Simulation summary

crystal & symmetry & method & remark & electron effective mass m* [m₀] \\
\hline
rhombohedral Mg$_3$BeSTe$_3$ & R3m & r2SCAN & - & 0.28 \\
rhombohedral Be$_2$Hg$_2$Zn$_3$Te$_7$ & R3m & r2SCAN & - & 0.10 \\
monoclinic NaLiK$_2$S$_2$ & C2 & PBEsol & - & 0.31 \\
rhombohedral Na$_2$HfSO$_6$ & R$\bar{3}$ & r2SCAN & - & 0.53 \\
cubic NaZnSb & F$\bar{4}$3m & r2SCAN & - & 0.04 \\
rhombohedral Cd$_2$HgZn$_2$Te$_5$ & R3m & PBEsol & doubtful: the gap is so narrow that the bands may be inverted & 0.03 \\
tetragonal KNaCdTe$_2$ & I$\bar{4}$m2 & r2SCAN+D3(BJ) & - & 0.18 \\
Sn2AuI7 & P-1 & LDA & doubtful & 0.57 \\
Ca2ZnO3 & P21/m & PBEsol & - & 0.36 \\
monoclinic Ca$_3$Mg$_3$N$_4$ & C2 & LDA & - & 0.17 \\
triclinic InB$_3$AsPSb$_2$ & P1 & HSE06 & - & 0.25 \\
rhombohedral KBiSSe & R3m & r2SCAN & - & 0.23 \\
tetragonal CaZnO$_2$ & I4$_1$/amd & r2SCAN & - & 0.35 \\
monoclinic Sc$_3$H$_2$FBr$_3$I$_3$ & Cm & vdW-DF2 & doubtful & 2.62 \\
AlB4N5 & R3m & PBEsol & - & 0.50 \\
Na2ThP2 & P-3m1 & LDA (VWN) & - & 0.60 \\
rhombohedral RbIBr$_2$ & R$\bar{3}$m & TASK & - & 1.48 \\
monoclinic ZnGa$_2$S$_2$Te$_2$ & C2 & AK13 & - & 0.36 \\
orthorhombic Rb$_2$PdF$_2$Cl$_2$ & Pmm2 & optB88-vdW & - & 1.39 \\
monoclinic Pb$_2$Sb$_2$O$_4$IBr & Pm & r2SCAN & - & 0.87 \\
ZnMoO4 & P21/c & PBEsol & - & 2.77 \\
hexagonal KCaScF$_6$ & P$\bar{6}$ & MVS & doubtful & 6.25 \\
monoclinic CsRbAl$_2$S$_4$ & C2 & PBEsol & - & 0.33 \\
cubic CsRb$_2$P & Fm$\bar{3}$m & PBEsol+D3(BJ) & - & 0.31 \\
monoclinic ScLu$_2$AlO$_6$ & C2/m & SG4 & - & 0.53 \\
monoclinic LaYTl$_2$TeS$_3$ & Pm & vdW-DF-cx & - & 0.90 \\
rhombohedral RhAlF$_6$ & R$\bar{3}$ & HSE06 & - & 2.73 \\
tetragonal MgSc$_2$GeN$_4$ & I$\bar{4}$2m & r2SCAN & - & 0.43 \\
monoclinic Ba$_2$CN$_2$BrCl & Cm & HSE06 & - & 0.46 \\
tetragonal Li$_2$CdSnTe$_4$ & I$\bar{4}$ & PBEsol & - & 0.41 \\
monoclinic SrGe$_5$Te$_6$ & C2/m & rev-vdW-DF2 & - & 0.13 \\
hexagonal K$_2$ZrH$_6$ & P$\bar{6}$2m & LDA & - & 1.54 \\